{"compound": "baddeleyite (zirconium oxide)", "system": "yttrium replacing zirconium next to yttrium replacing zirconium (Y(Zr)–Y(Zr)), defect charge -1, electron spin 1/2, point symmetry ~C1", "method": "DD-PBE0 on HSE06 geometries", "remark": "this charge is never the stable one", "spin population summed over all O atoms [electrons]": 1.03, "spin population summed over all Y atoms [electrons]": -0.01, "spin population summed over all Zr atoms [electrons]": -0.02}